crystal	system	theory	remark	initial-state O 1s binding energy relative to the average for oxygen in the defect-free film [eV]	defect-induced initial-state shift in the O 1s binding energy of the same atom [eV]
InGaZnO4 in the amorphous phase	O atom (bonded to 2 In and 2 Zn; 3.04 Å from the defect) at an O vacancy holding one H (charge +1; as H on metal; the missing O was bonded to 1 In and 2 Ga; nearest metals Ga at 1.9 Å, Ga at 2.1 Å, In at 2.3 Å, Zn at 2.8 Å and Zn at 3.1 Å)	r2SCAN meta-GGA	not checked against measurements; a learned potential made the glass; includes a lasting rearrangement of the glass; without the cell's charged background, about 0.2 eV higher per unit of positive charge; with the core hole its sign may differ	-0.02	-0.10